Relaxed structures from a DFT study of SiF4 adsorbed on bare hexagonal La2O3(0001)

They can include metastable forms and reference structures, such as a clean host or a free molecule. Learned potentials proposed many of the starting structures, and made any amorphous part.

A slab (F4La36O54Si), relaxed in r2SCAN+rVV10 with the first 45 atoms held:
95
Lattice="11.7859 0 0 -5.893 10.2069 0 0 0 27" pbc="T T F"
O 1.963 1.134 5
O 5.891 1.134 5
O 9.82 1.134 5
O -0.001 4.536 5
O 3.927 4.536 5
O 7.856 4.536 5
O -1.966 7.938 5
O 1.963 7.938 5
O 5.891 7.938 5
La -0.001 2.267 5.603
La 3.928 2.267 5.603
La 7.856 2.267 5.603
La -1.965 5.67 5.603
La 1.963 5.67 5.603
La 5.892 5.67 5.603
La -3.93 9.072 5.603
La -0.001 9.072 5.603
La 3.928 9.072 5.603
O 3.926 0 7.106
O 7.855 0 7.106
O 11.784 0 7.106
O 1.962 3.402 7.106
O 5.891 3.402 7.106
O 9.819 3.402 7.106
O -0.002 6.805 7.106
O 3.926 6.805 7.106
O 7.855 6.805 7.106
La 1.96 1.131 8.585
La 5.888 1.131 8.585
La 9.817 1.131 8.585
La -0.005 4.533 8.585
La 3.924 4.533 8.585
La 7.853 4.533 8.585
La -1.969 7.936 8.585
La 1.96 7.936 8.585
La 5.888 7.936 8.585
O -0.004 2.265 9.241
O 3.924 2.265 9.241
O 7.853 2.265 9.241
O -1.968 5.668 9.241
O 1.96 5.668 9.241
O 5.889 5.668 9.241
O -3.933 9.07 9.241
O -0.004 9.07 9.241
O 3.924 9.07 9.241
O 1.953 1.116 11.028
O 5.89 1.13 11.013
O 9.809 1.127 11.036
O 0.004 4.529 11.012
O 3.934 4.548 11.027
O 7.839 4.515 11.02
O 1.959 7.945 11.036
O -1.96 7.957 11.02
O 5.886 7.937 11.055
La 0.004 2.275 11.682
La 3.917 2.269 11.701
La 7.843 2.263 11.679
La -1.971 5.669 11.688
La 1.955 5.656 11.681
La 5.906 5.659 11.683
La -3.917 9.059 11.683
La -0.007 9.079 11.679
La 3.917 9.074 11.671
O 1.958 3.401 13.145
O -3.844 6.75 13.083
O 7.796 0.031 13.181
O 11.77 0.017 13.172
O 3.94 0.083 13.2
O 5.822 3.342 13.199
O -1.963 3.422 13.158
O -0.021 6.786 13.157
O 3.9 6.801 13.172
La 5.849 7.958 14.594
La 1.868 1.025 14.675
La 5.973 1.083 14.673
La 9.817 1.139 14.653
La 0.021 4.519 14.681
La 7.893 4.537 14.676
La 3.969 4.666 14.675
La -1.952 7.9 14.677
La 1.953 7.932 14.653
O 5.951 5.734 15.12
O -3.961 8.982 15.12
O 7.874 2.264 15.225
O 0.008 9.053 15.224
O 3.902 9.083 15.231
O -0.016 2.249 15.25
O -1.944 5.654 15.291
O 1.968 5.686 15.251
O 3.798 2.34 15.402
F 3.04 0.8 17.02
Si 3.94 2.256 17.046
F 4.733 3.771 17.026
F 5.317 1.469 17.382
F 2.97 2.805 18.188
